Computed values

hydrogen interstitial (H_i) in amorphous Ga-Zn oxide with Ga:Zn = 2:1, 32 sampled sites that can trap electrons, Fermi level at the conduction band minimum; DD-PBE0 (remark: a learned potential made the glass); fraction of sites with stable charge state -1: 97 %; fraction of sites with stable charge state +1: 3 %
V_OH defect (one H inside an O vacancy) in a-In-Ga-Zn-O with In:Ga:Zn = 1:3:2, 24 sampled sites that can trap electrons, Fermi level at the conduction band minimum; DD-PBE0 (remark: a learned potential made the glass; not checked against measurements); fraction of sites with stable charge state -1: 67 %; fraction of sites with stable charge state +1: 33 %
interstitial H in a-InGaZnO$_4$ at a reduced density of 5.24 g/cm³, 32 sampled sites that can trap electrons, Fermi level at the conduction band minimum; DD-PBE0 (remark: a learned potential made the glass); fraction of sites with stable charge state -1: 56 %; fraction of sites with stable charge state +1: 44 %